DFT results

MgZn<sub>2</sub>O<sub>3</sub> (Cm), +3.6% biaxial strain in the (100) plane by r²SCAN -> mean atomic volume 12.2 Å^3/atom
Mg2ZnSn2 (P2/c) by PET-OMAD-S (machine-learned potential) (remark: without LO-TO splitting) -> highest optical phonon frequency at Γ 220 1/cm
Si<sub>2</sub>GeO<sub>6</sub> (C2), +3% biaxial strain in the (001) plane, other dimensions held by HSE06@PBE -> calculated lowest direct band-gap energy E<sub>dir</sub> 6.537 eV
LiFeVF<sub>6</sub> (P4<sub>2</sub>nm) by PBE+U -> unit-cell parameter a 4.749 Å, unit cell dimension c 9.506 Å